Computed values

bare (100) face of TiN, C atom (bonded to O and W; one of 5 alike) of intact adsorbed W(CO)6, coverage 0.86 × 10¹⁴ cm⁻²; RPBE ΔSCF on r2SCAN+rVV10 geometries (remark: its lab check passed, but had no case like this; a charge-transfer final state, so the main line may lie higher); binding energy of the C 1s photoemission line (zero at the Fermi level, calibrated using one measured line) 286.29 eV
lanthanum-doped wurtzite GaN (16.7% of cation sites), σ = 0, single SQS configuration, Ga40La8N48; DFT (PBEsol) (remark: not checked against measurements); a-axis lattice parameter 3.316 Å; c-axis length 5.329 Å